crystal	symmetry	case	functional	remark	result
reaction CO* → C* + O* on Si-terminated hexagonal MoSi2(10-11)	-	-	harmonic transition-state theory on RPBE//rev-vdW-DF2	-	200 °C forward rate constant, log10(k/s⁻¹) -3.3; 300 °C forward rate constant, log10(k/s⁻¹) -0.7; 400 °C forward rate constant, log10(k/s⁻¹) 1.1; log10(k_rev/s⁻¹) at 300 °C, per site at unit coverages -4.3; log10 of the reactive sticking probability at 300 °C -8.7
the reaction Al(N(CH3)3)* → Al* + N(CH3)3* on Ru(0001)	-	-	harmonic transition-state theory on RPBE//rev-vdW-DF2	-	200 °C forward rate constant, log10(k/s⁻¹) 1.5; 300 °C forward rate constant, log10(k/s⁻¹) 3.6; 400 °C forward rate constant, log10(k/s⁻¹) 5.1; log10(k_rev/s⁻¹) at 300 °C, per site at unit coverages 12.0
aqueous reaction of H3PO4 with Si(NHSiH3)(NH2)2–NHSiH3 (a molecular model of silicon nitride) to cleave the Si–N linkage	-	3 further explicit waters, etchant at 1 mol/L, associative path	LC-ωPBE-D3(BJ)/SMD//B3LYP-D4	this method missed its lab check	G(product complex) − G(separated reactants) at 25 °C -57.2 kJ mol⁻¹
oxygen vacancy (V_O) after addition of H and F, in the interfacial region of amorphous SiO2 on amorphous InGaZnO4 (model 2)	-	3.2 Å into the amorphous InGaZnO4 from interface 1	HISS	one site in one model; not checked against measurements	binding energy (positive if bound) relative to a free H atom and a free F atom (Fermi level at the CBM of amorphous InGaZnO4) 6.78 eV
α-PbO2-type TiO2 with 2 Al substituted for Ti and 1 O vacancy per 16 formula units	-	lowest arrangement found, stress-free, space group P1	r2SCAN+rVV10	not checked against measurements; the α-PbO2-type cell's phonons weren't tested	shortest crystallographic axis length 4.522 Å; intermediate lattice parameter 4.871 Å; longest unit-cell edge 5.477 Å; unit-cell volume per formula unit (V/Z) 30.15 Å³; largest atomic shift from an ideal position 0.40 Å
HfZrO4	Pc	Al on Hf's site next to C on O's site, an ordered alloy, in its lowest form at each charge	DFT (r2SCAN)	the supercell may bias an open shell's anisotropy; not checked against measurements	formation energy sensitivity to equibiaxial tensile strain in the (001) plane for the defect with charge 0, ∂E_form/∂ε -12 meV/%; strain derivative of the defect formation energy under uniaxial tension along [100], charge state 0 32 meV/%
isolated neutral Mn–Hg atom pair	-	lowest electronic state found, classical scattering by the repulsive part of the potential, by centre-of-mass energy	scalar-relativistic PBE0	not checked against measurements	momentum-transfer cross section at 100 eV 4.68 Å²; momentum-transfer cross section at 300 eV 2.87 Å²; momentum-transfer cross section at 1000 eV 1.61 Å²; momentum-transfer cross section at 3000 eV 0.889 Å²
silicon atom replacing ruthenium at the Σ3 [1-10](112) symmetric tilt grain boundary in RuAl of CsCl type	-	one solute atom per 0.87 nm²	DFT (PBEsol)	not checked against measurements	energy change on moving the solute from a substitutional site in bulk RuAl to the most stable segregation site -0.89 eV
NH2 on the Al/Ir-terminated (110) surface of IrAl	-	-	rev-vdW-DF2	this method missed its lab check	formation energy (reference species: NH3(g), H2(g)) -0.53 eV
TaF5 + BCl3 → TaClF4 + BCl2F (gas-phase ligand exchange)	-	-	PW6B95-D3(BJ)//ωB97X-D3(BJ)	not checked against measurements	enthalpy of the singlet transition state for step 2 of 2 relative to the separated reactants at 298 K -27.9 kJ mol⁻¹
bare TiSi2(001) in the C54 phase	-	tricarbonyl(trimethylenemethane)ruthenium adsorbed on a full inhibitor layer of butanethiol (bound by BuSH → C4H9S* + H*; 5.1 per nm²), less one molecule per cell,, 1.57 nm² cell	r2SCAN+rVV10	the slab has a lower form	closest H···H contact between the adsorbed molecule and the inhibitor layer 2.27 Å; z(Ru, precursor) − z(top heavy atom, undisturbed layer) 0.8 Å; Bader charge of the adsorbate -0.01 e
amorphous SiO2 with 4.1 OH per nm²	-	reaction O-[C6H15Si]* + HfCl4 → O-HfCl3* + [C6H15Si]Cl at a full inhibitor layer of butyl(dimethylamino)dimethylsilane (bound by SiMe2(nBu)(NMe2) + H* → SiC6H15* + C2H7N; 2.1 per nm²), less one molecule per cell,, 1.45 nm² cell	HSE06-D3(BJ)//r2SCAN+rVV10	not checked against measurements; one patch of a glass that a learned potential made; the slab has a lower form	ETS − E(separated reactants) 0.47 eV; ΔE‡ (from the adsorbed state) 1.53 eV; reaction energy before product desorption, relative to the separated reactants -0.69 eV; reaction energy from the separated reactants to the separated products -0.21 eV